Simulation summary

According to PET-OMat-S (machine-learned potential), IrPd2Zn5 in I4/mmm has a volume of 14.4 Å³ per atom.

According to DD-r²SCANH, monoclinic Ac2MnNiO6 in C2/m has a theoretical widest gap near the Fermi level of 2.215 eV, a theoretical gap between filled and empty levels of 2.215 eV and a largest spin moment on one atom of 2.857 μB.